Simulation summary

amorphous In-Ga-Zn oxide (In:Ga:Zn = 2:1:1), O atom (bonded to 3 In and 1 Zn; 2.64 Å from the defect) at interstitial H (charge -1; as H on metal; nearest metals In at 1.8 Å, Ga at 2.4 Å, In at 2.6 Å, In at 3.2 Å and Zn at 3.4 Å); DFT-r2SCAN (remark: not checked against measurements; a learned potential made the glass; usually not the lowest form at this charge; includes a lasting rearrangement of the glass; without the cell's charged background, about 0.2 eV higher per unit of positive charge; with the core hole its sign may differ); O 1s binding energy shift without final-state effects, relative to the O average in the defect-free film -0.09 eV; change in the atom's initial-state O 1s binding energy on introducing the defect -0.06 eV
amorphous In-Zn oxide (In:Zn = 1:5), O atom (bonded to 1 In and 3 Zn; 2.55 Å from the defect) at interstitial H (charge -1; as H on metal; nearest metals Zn at 1.6 Å, Zn at 1.7 Å, Zn at 2.7 Å, Zn at 2.7 Å and Zn at 2.8 Å); DFT-r2SCAN (remark: not checked against measurements; a learned potential made the glass; usually not the lowest form at this charge; without the cell's charged background, about 0.2 eV higher per unit of positive charge; with the core hole its sign may differ); O 1s binding energy shift without final-state effects, relative to the O average in the defect-free film -0.02 eV; change in the atom's initial-state O 1s binding energy on introducing the defect -0.26 eV
amorphous InGaZnO4, O atom (bonded to 2 Ga and 1 Zn; 3.86 Å from the defect) at interstitial H (charge -1; as a hydroxyl; nearest metals Zn at 2.2 Å, Ga at 2.2 Å, Ga at 2.6 Å, Zn at 2.8 Å and In at 3.1 Å); DFT-r2SCAN (remark: not checked against measurements; a learned potential made the glass; metals trap two of the electrons, and in HSE06 such forms are almost never as stable as charge +1; includes a lasting rearrangement of the glass; without the cell's charged background, about 0.2 eV higher per unit of positive charge; with the core hole its sign may differ); O 1s binding energy shift without final-state effects, relative to the O average in the defect-free film -0.05 eV; change in the atom's initial-state O 1s binding energy on introducing the defect -0.05 eV
amorphous In-Ga-Zn oxide (In:Ga:Zn = 1:3:6), O atom (bonded to 2 In and 1 Zn; 2.99 Å from the defect) at an O vacancy holding two H (charge 0; as two H on metals; the missing O was bonded to 1 Ga and 3 Zn; nearest metals Zn at 2.0 Å, Zn at 2.1 Å, Ga at 2.6 Å, Zn at 2.8 Å and Zn at 3.3 Å); DFT-r2SCAN (remark: not checked against measurements; a learned potential made the glass; with the core hole its sign may differ); O 1s binding energy shift without final-state effects, relative to the O average in the defect-free film -0.55 eV; change in the atom's initial-state O 1s binding energy on introducing the defect -0.34 eV
amorphous In-Ga-Zn oxide (In:Ga:Zn = 2:2:1), O atom (bonded to 2 In, 1 Ga and 1 Zn; 2.78 Å from the defect) at interstitial H (charge +1; as a hydroxyl; nearest metals Ga at 2.3 Å, Zn at 2.6 Å, Ga at 2.9 Å, In at 3.1 Å and Ga at 3.2 Å); DFT-r2SCAN (remark: not checked against measurements; a learned potential made the glass; includes a lasting rearrangement of the glass; without the cell's charged background, about 0.2 eV higher per unit of positive charge; with the core hole its sign may differ); O 1s binding energy shift without final-state effects, relative to the O average in the defect-free film 0.54 eV; change in the atom's initial-state O 1s binding energy on introducing the defect -0.07 eV
amorphous 10:1:1 indium-gallium-zinc oxide, O atom (bonded to 2 In, 1 Ga and 1 Zn; 2.92 Å from the defect) at an O vacancy holding one H (charge -1; as H on metal; the missing O was bonded to 3 In; nearest metals Ga at 1.6 Å, In at 2.1 Å, In at 2.1 Å, In at 2.2 Å and In at 3.9 Å); DFT-r2SCAN (remark: not checked against measurements; a learned potential made the glass; it may ionize in a larger cell; metals trap two of the electrons, and in HSE06 such forms are almost never as stable as charge +1; without the cell's charged background, about 0.2 eV higher per unit of positive charge; with the core hole its sign may differ); O 1s binding energy shift without final-state effects, relative to the O average in the defect-free film -0.14 eV; change in the atom's initial-state O 1s binding energy on introducing the defect 0.09 eV
amorphous ternary oxide containing indium and gallium in a mole ratio of 1 to 5, O atom (bonded to 2 In and 2 Ga; 3.64 Å from the defect) at an O vacancy (charge 0; the missing O was bonded to 3 Ga; nearest metals Ga at 1.5 Å, Ga at 1.6 Å, Ga at 2.3 Å, In at 3.1 Å and Ga at 3.4 Å); DFT-r2SCAN (remark: not checked against measurements; a learned potential made the glass; with the core hole its sign may differ); O 1s binding energy shift without final-state effects, relative to the O average in the defect-free film 0.05 eV; change in the atom's initial-state O 1s binding energy on introducing the defect -0.03 eV
amorphous In-Ga-Zn oxide (In:Ga:Zn = 3:1:2), O atom (bonded to 2 Ga and 1 Zn; 3.15 Å from the defect) at an O vacancy (charge +2; the missing O was bonded to 2 In and 2 Zn; nearest metals Zn at 2.1 Å, In at 2.4 Å, In at 2.5 Å, Zn at 2.5 Å and In at 3.2 Å); DFT-r2SCAN (remark: not checked against measurements; a learned potential made the glass; without the cell's charged background, about 0.2 eV higher per unit of positive charge; with the core hole its sign may differ); O 1s binding energy shift without final-state effects, relative to the O average in the defect-free film 0.20 eV; change in the atom's initial-state O 1s binding energy on introducing the defect 0.08 eV
amorphous 5:1:3 indium-gallium-zinc oxide, O atom (bonded to 2 In and 2 Zn; 3.87 Å from the defect) at interstitial H (charge -1; as H on metal; nearest metals In at 1.9 Å, In at 1.9 Å, In at 2.5 Å, In at 2.8 Å and Zn at 3.3 Å); DFT-r2SCAN (remark: not checked against measurements; a learned potential made the glass; usually not the lowest form at this charge; without the cell's charged background, about 0.2 eV higher per unit of positive charge; with the core hole its sign may differ); O 1s binding energy shift without final-state effects, relative to the O average in the defect-free film -0.35 eV; change in the atom's initial-state O 1s binding energy on introducing the defect -0.17 eV
amorphous 2:3:1 indium-gallium-zinc oxide, O atom (bonded to 1 In and 2 Ga; 3.00 Å from the defect) at an O vacancy (charge +2; the missing O was bonded to 1 In, 1 Ga and 1 Zn; nearest metals In at 2.8 Å, Zn at 2.9 Å, Ga at 3.1 Å, In at 3.3 Å and Ga at 3.5 Å); DFT-r2SCAN (remark: not checked against measurements; a learned potential made the glass; includes a lasting rearrangement of the glass; without the cell's charged background, about 0.2 eV higher per unit of positive charge; with the core hole its sign may differ); O 1s binding energy shift without final-state effects, relative to the O average in the defect-free film 0.39 eV; change in the atom's initial-state O 1s binding energy on introducing the defect 0.09 eV
amorphous Ga-Zn oxide (Ga:Zn = 1:5), O atom (bonded to 1 Ga and 3 Zn; 2.62 Å from the defect) at an O vacancy holding one H (charge -1; as H on metal; the missing O was bonded to 4 Zn; nearest metals Zn at 1.4 Å, Zn at 1.6 Å, Zn at 1.8 Å, Zn at 2.2 Å and Zn at 3.6 Å); DFT-r2SCAN (remark: not checked against measurements; a learned potential made the glass; metals trap two of the electrons, and in HSE06 such forms are almost never as stable as charge +1; without the cell's charged background, about 0.2 eV higher per unit of positive charge; with the core hole its sign may differ); O 1s binding energy shift without final-state effects, relative to the O average in the defect-free film 0.44 eV; change in the atom's initial-state O 1s binding energy on introducing the defect 0.28 eV
amorphous Ga-Zn oxide (Ga:Zn = 2:1), O atom (bonded to 3 Ga; 2.96 Å from the defect) at interstitial H (charge -1; as a hydroxyl; nearest metals Ga at 2.5 Å, Ga at 2.5 Å, Zn at 2.6 Å, Zn at 2.7 Å and Ga at 3.1 Å); DFT-r2SCAN (remark: not checked against measurements; a learned potential made the glass; metals trap two of the electrons, and in HSE06 such forms are almost never as stable as charge +1; includes a lasting rearrangement of the glass; without the cell's charged background, about 0.2 eV higher per unit of positive charge; with the core hole its sign may differ); O 1s binding energy shift without final-state effects, relative to the O average in the defect-free film 0.56 eV; change in the atom's initial-state O 1s binding energy on introducing the defect 0.05 eV
amorphous Ga-Zn oxide (Ga:Zn = 1:1), O atom (bonded to 1 Ga and 2 Zn; 3.42 Å from the defect) at an O vacancy (charge 0; the missing O was bonded to 1 Ga and 3 Zn; nearest metals Ga at 1.6 Å, Zn at 1.8 Å, Zn at 2.5 Å, Zn at 2.7 Å and Ga at 3.6 Å); DFT-r2SCAN (remark: not checked against measurements; a learned potential made the glass; with the core hole its sign may differ); O 1s binding energy shift without final-state effects, relative to the O average in the defect-free film -0.47 eV; change in the atom's initial-state O 1s binding energy on introducing the defect 0.00 eV
amorphous 4:2:3 indium-gallium-zinc oxide, O atom (bonded to 2 In and 1 Ga; 2.89 Å from the defect) at interstitial H (charge +1; as a hydroxyl; nearest metals Zn at 2.4 Å, In at 2.5 Å, Zn at 2.5 Å, In at 2.6 Å and In at 2.6 Å); DFT-r2SCAN (remark: not checked against measurements; a learned potential made the glass; without the cell's charged background, about 0.2 eV higher per unit of positive charge; with the core hole its sign may differ); O 1s binding energy shift without final-state effects, relative to the O average in the defect-free film 0.32 eV; change in the atom's initial-state O 1s binding energy on introducing the defect 0.03 eV
amorphous ternary oxide containing indium and zinc in a mole ratio of 1 to 3, O atom (neighbours Zn at 1.95 Å (which has 3 O), Zn at 1.98 Å (4 O), In at 2.09 Å (5 O), In at 2.13 Å (6 O); 2.78 Å from the defect) at an O vacancy (charge 0; the missing O was bonded to 2 In and 2 Zn; nearest metals Zn at 1.6 Å, In at 2.0 Å, Zn at 2.2 Å, In at 2.6 Å and Zn at 2.7 Å); DFT-r2SCAN (remark: not checked against measurements; a learned potential made the glass; it may ionize in a larger cell; with the core hole its sign may differ); O 1s binding energy shift without final-state effects, relative to the O average in the defect-free film -0.40 eV; change in the atom's initial-state O 1s binding energy on introducing the defect 0.20 eV
amorphous ternary oxide containing indium and gallium in a mole ratio of 3 to 1, O atom (bonded to 3 In and 1 Ga; to 3 In without the defect; 3.04 Å from the defect) at an O vacancy holding one H (charge -1; as H on metal; the missing O was bonded to 3 In and 1 Ga; nearest metals In at 2.1 Å, Ga at 2.2 Å, In at 2.5 Å, In at 2.7 Å and In at 3.7 Å); DFT-r2SCAN (remark: not checked against measurements; a learned potential made the glass; it may ionize in a larger cell; metals trap two of the electrons, and in HSE06 such forms are almost never as stable as charge +1; without the cell's charged background, about 0.2 eV higher per unit of positive charge; with the core hole its sign may differ); O 1s binding energy shift without final-state effects, relative to the O average in the defect-free film -0.51 eV; change in the atom's initial-state O 1s binding energy on introducing the defect -0.15 eV
amorphous 1:3:2 indium-gallium-zinc oxide, O atom (bonded to 1 In, 1 Ga and 1 Zn; 3.14 Å from the defect) at an O vacancy holding one H (charge +1; as H on metal; the missing O was bonded to 1 In and 2 Ga; nearest metals Ga at 1.9 Å, Ga at 1.9 Å, In at 2.7 Å, Zn at 3.4 Å and In at 3.5 Å); DFT-r2SCAN (remark: not checked against measurements; a learned potential made the glass; without the cell's charged background, about 0.2 eV higher per unit of positive charge; with the core hole its sign may differ); O 1s binding energy shift without final-state effects, relative to the O average in the defect-free film -0.08 eV; change in the atom's initial-state O 1s binding energy on introducing the defect 0.18 eV
amorphous 1:2:1 indium-gallium-zinc oxide, O atom (bonded to 1 In and 2 Ga; 3.59 Å from the defect) at interstitial H (charge +1; as a hydroxyl; nearest metals Zn at 2.4 Å, Ga at 2.4 Å, In at 2.4 Å, Ga at 2.8 Å and In at 2.8 Å); DFT-r2SCAN (remark: not checked against measurements; a learned potential made the glass; without the cell's charged background, about 0.2 eV higher per unit of positive charge; with the core hole its sign may differ); O 1s binding energy shift without final-state effects, relative to the O average in the defect-free film 0.10 eV; change in the atom's initial-state O 1s binding energy on introducing the defect 0.29 eV
amorphous ternary oxide containing indium and zinc in a mole ratio of 1 to 1, O atom (bonded to 2 In and 2 Zn; 3.20 Å from the defect) at an O vacancy holding one H (charge -1; as H on metal; the missing O was bonded to 3 In and 1 Zn; nearest metals In at 1.7 Å, In at 2.3 Å, In at 2.5 Å, In at 2.5 Å and Zn at 3.5 Å); DFT-r2SCAN (remark: not checked against measurements; a learned potential made the glass; it may ionize in a larger cell; metals trap two of the electrons, and in HSE06 such forms are almost never as stable as charge +1; without the cell's charged background, about 0.2 eV higher per unit of positive charge; with the core hole its sign may differ); O 1s binding energy shift without final-state effects, relative to the O average in the defect-free film -0.22 eV; change in the atom's initial-state O 1s binding energy on introducing the defect -0.23 eV
amorphous ternary oxide containing indium and gallium in a mole ratio of 2 to 1, O atom (bonded to 1 In and 2 Ga; 3.62 Å from the defect) at interstitial H (charge -1; as a hydroxyl; nearest metals Ga at 2.4 Å, In at 2.4 Å, Ga at 2.4 Å, In at 2.7 Å and Ga at 2.7 Å); DFT-r2SCAN (remark: not checked against measurements; a learned potential made the glass; the structure isn't a minimum in HSE06; metals trap two of the electrons, and in HSE06 such forms are almost never as stable as charge +1; without the cell's charged background, about 0.2 eV higher per unit of positive charge; with the core hole its sign may differ); O 1s binding energy shift without final-state effects, relative to the O average in the defect-free film 0.45 eV; change in the atom's initial-state O 1s binding energy on introducing the defect 0.16 eV
amorphous 4:1:1 indium-gallium-zinc oxide, O atom (bonded to 4 In; 2.82 Å from the defect) at an O vacancy (charge +2; the missing O was bonded to 3 In and 1 Ga; nearest metals In at 2.2 Å, Ga at 2.2 Å, In at 2.4 Å, In at 2.7 Å and Zn at 3.0 Å); DFT-r2SCAN (remark: not checked against measurements; a learned potential made the glass; includes a lasting rearrangement of the glass; without the cell's charged background, about 0.2 eV higher per unit of positive charge; with the core hole its sign may differ); O 1s binding energy shift without final-state effects, relative to the O average in the defect-free film 0.45 eV; change in the atom's initial-state O 1s binding energy on introducing the defect 0.42 eV
amorphous 3:2:1 indium-gallium-zinc oxide, O atom (bonded to 1 In, 2 Ga and 1 Zn; 3.70 Å from the defect) at an O vacancy holding one H (charge -1; as H on metal; the missing O was bonded to 2 In and 1 Zn; nearest metals In at 2.0 Å, Zn at 2.3 Å, In at 2.5 Å, Ga at 2.8 Å and Ga at 3.4 Å); DFT-r2SCAN (remark: not checked against measurements; a learned potential made the glass; it may ionize in a larger cell; metals trap two of the electrons, and in HSE06 such forms are almost never as stable as charge +1; without the cell's charged background, about 0.2 eV higher per unit of positive charge; with the core hole its sign may differ); O 1s binding energy shift without final-state effects, relative to the O average in the defect-free film 0.65 eV; change in the atom's initial-state O 1s binding energy on introducing the defect 0.12 eV
amorphous Ga-Zn oxide (Ga:Zn = 5:1), O atom (bonded to 3 Ga; 3.99 Å from the defect) at an O vacancy holding one H (charge -1; as H on metal; the missing O was bonded to 3 Ga; nearest metals Ga at 1.5 Å, Ga at 1.7 Å, Ga at 2.1 Å, Ga at 3.2 Å and Ga at 3.4 Å); DFT-r2SCAN (remark: not checked against measurements; a learned potential made the glass; metals trap two of the electrons, and in HSE06 such forms are almost never as stable as charge +1; without the cell's charged background, about 0.2 eV higher per unit of positive charge; with the core hole its sign may differ); O 1s binding energy shift without final-state effects, relative to the O average in the defect-free film -0.58 eV; change in the atom's initial-state O 1s binding energy on introducing the defect -0.16 eV
amorphous 2:1:3 indium-gallium-zinc oxide, O atom (bonded to 3 In and 1 Zn; 3.16 Å from the defect) at an O vacancy (charge +2; the missing O was bonded to 1 In and 2 Zn; nearest metals Zn at 2.2 Å, Zn at 2.3 Å, In at 2.4 Å, Zn at 3.1 Å and In at 3.1 Å); DFT-r2SCAN (remark: not checked against measurements; a learned potential made the glass; without the cell's charged background, about 0.2 eV higher per unit of positive charge; with the core hole its sign may differ); O 1s binding energy shift without final-state effects, relative to the O average in the defect-free film 0.01 eV; change in the atom's initial-state O 1s binding energy on introducing the defect 0.60 eV
amorphous 2:1:2 indium-gallium-zinc oxide, O atom (bonded to 1 In, 1 Ga and 1 Zn; 1.82 Å from the defect) at an O vacancy holding two H (charge +2; as one H on metal and a hydroxyl; the missing O was bonded to 1 In, 1 Ga and 2 Zn; nearest metals Zn at 1.8 Å, Zn at 2.0 Å, Ga at 2.2 Å, In at 2.9 Å and Zn at 3.3 Å); DFT-r2SCAN (remark: not checked against measurements; a learned potential made the glass; without the cell's charged background, about 0.2 eV higher per unit of positive charge; with the core hole its sign may differ); O 1s binding energy shift without final-state effects, relative to the O average in the defect-free film 0.65 eV; change in the atom's initial-state O 1s binding energy on introducing the defect 0.24 eV
am-Ga$_{2}$O$_{3}$, O atom (bonded to 3 Ga; 3.11 Å from the defect) at an O vacancy (charge 0; the missing O was bonded to 3 Ga; nearest metals Ga at 1.3 Å, Ga at 1.7 Å, Ga at 3.0 Å, Ga at 3.2 Å and Ga at 3.3 Å); DFT-r2SCAN (remark: not checked against measurements; a learned potential made the glass; includes a lasting rearrangement of the glass; with the core hole its sign may differ); O 1s binding energy shift without final-state effects, relative to the O average in the defect-free film 0.35 eV; change in the atom's initial-state O 1s binding energy on introducing the defect -0.37 eV
amorphous 3:1:1 indium-gallium-zinc oxide, O atom (bonded to 3 In and 1 Zn; 2.93 Å from the defect) at an O vacancy holding one H (charge +1; as H on metal; the missing O was bonded to 2 In and 1 Ga; nearest metals Ga at 1.6 Å, In at 2.2 Å, In at 2.6 Å, In at 3.2 Å and In at 3.6 Å); DFT-r2SCAN (remark: not checked against measurements; a learned potential made the glass; without the cell's charged background, about 0.2 eV higher per unit of positive charge; with the core hole its sign may differ); O 1s binding energy shift without final-state effects, relative to the O average in the defect-free film -0.26 eV; change in the atom's initial-state O 1s binding energy on introducing the defect 0.14 eV
amorphous In-Ga-Zn oxide (In:Ga:Zn = 5:1:6), O atom (bonded to 4 In; 2.81 Å from the defect) at an O vacancy holding one H (charge -1; as H on metal; the missing O was bonded to 2 In and 2 Zn; nearest metals Zn at 1.8 Å, In at 2.0 Å, Zn at 2.3 Å, In at 2.7 Å and In at 3.7 Å); DFT-r2SCAN (remark: not checked against measurements; a learned potential made the glass; it may ionize in a larger cell; metals trap two of the electrons, and in HSE06 such forms are almost never as stable as charge +1; without the cell's charged background, about 0.2 eV higher per unit of positive charge; with the core hole its sign may differ); O 1s binding energy shift without final-state effects, relative to the O average in the defect-free film -0.23 eV; change in the atom's initial-state O 1s binding energy on introducing the defect -0.20 eV
amorphous 1:1:2 indium-gallium-zinc oxide, O atom (bonded to 1 In and 3 Zn; 2.66 Å from the defect) at an O vacancy holding one H (charge +1; as H on metal; the missing O was bonded to 2 In and 2 Zn; nearest metals In at 1.9 Å, Zn at 2.5 Å, In at 2.6 Å, Zn at 3.0 Å and Zn at 3.4 Å); DFT-r2SCAN (remark: not checked against measurements; a learned potential made the glass; without the cell's charged background, about 0.2 eV higher per unit of positive charge; with the core hole its sign may differ); O 1s binding energy shift without final-state effects, relative to the O average in the defect-free film 0.47 eV; change in the atom's initial-state O 1s binding energy on introducing the defect 0.03 eV